{"formula": "ZrNi5B2", "sg": "Immm", "case": "(103) surface", "xc": "RPBE", "Ead of H using RPBE [eV]": -0.66, "Ead of O using RPBE [eV]": -1.21, "DFT-RPBE ΔΔE_ads(H − O) [eV]": 0.55}
{"formula": "ordered Hf0.5Zr1.5N", "sg": "P-3m1", "case": "(20-21) facet", "xc": "RPBE", "Ead of H using RPBE [eV]": -1.34}